r2SCAN meta-GGA gives the (010) surface of SmTaO4 (space group C2/c) a surface formation energy of 0.82 J/m².
HSE06 hybrid DFT predicts that Bi₃AsSe₃ (space group P2₁/m, no. 11) has a calculated E_gap of 0.84 eV.
r2SCAN meta-GGA predicts that HoFe₃Ge₂ (space group Pnma, no. 62) has an average energy of a set of vacancies of 1.26 eV.
r2SCAN+rVV10 predicts that BiTe₂(001) (space group C2/m, no. 12) has a surface formation energy of 0.22 J/m².
r2SCAN meta-GGA predicts that MgHf₂Ni₉ (space group R3̄m, no. 166) has a magnetic moment per atom of 0.11 μ_B/atom.
r2SCAN+rVV10 gives SrSmAlO4 (space group I4mm) a D_calc of 6.50 g/cm³ and a formation energy with respect to competing phases of -16 meV/atom.
r2SCAN meta-GGA gives ThSc2Mg (space group Fm-3m) a formation energy of 0.15 eV per atom.
HSE06 hybrid DFT gives NaAg₇Cr₈Hf₈S₃₂ (space group Fmm2, no. 42) a calculated E_gap of 1.71 eV.
r2SCAN+U+rVV10 predicts that 2H-BaNiO₃ (space group P6₃/mmc, no. 194) has a closest approach in energy of the next band to the lowest conduction band in the vicinity of the CBM of 0.00 eV, an electron effective mass in the lightest direction of 1.19 mₑ, a heaviest principal electron mass of 3.09 mₑ, an energy separation between the CBM and the opposite-spin conduction band edge of 0.00 eV, a vertical energy gap from the conduction band edge to the next band up of 0.28 eV and a closest approach in energy of the top valence band to the next lower band around the VBM of 0.00 eV.
r2SCAN meta-GGA predicts that Ba₃PbO₄ (space group Pmn2₁, no. 31) has an O vacancy formation energy E_vac at the surface of 4.42 eV.
r2SCAN meta-GGA gives KSbTe₂(101̄4) (space group R3̄m, no. 166) a surface formation energy of 0.17 J/m².
r2SCAN meta-GGA gives the neutral oxygen vacancy in BaY₄Si₅O₁₇ (space group P2₁/m, no. 11) a M_tot(with vacancy) − M_tot(pristine) of 0.00 Bohr magnetons.
r2SCAN meta-GGA predicts that B35 CoSn(202̄1) has a surface formation energy of 1.22 J/m².
r2SCAN meta-GGA predicts that Sc₆Co₅Ru (space group Immm, no. 71) has a D_calc of 5.89 g/cm³, a formation energy with respect to competing phases of 10 meV/atom, a crystal binding energy relative to isolated atoms of 4.85 eV per atom and a DOS at the Fermi level of 0.26 per eV per atom.
r2SCAN+rVV10 predicts that CdIn₂SiAs₄(102) (space group I4̄2m, no. 121) has an IP of 5.20 eV.
r2SCAN meta-GGA gives ordered Hf₀.₁₂₅Ti₀.₈₇₅NbC₂ (space group P1̄, no. 2) a magnetic moment per atom of 0.00 μ_B/atom.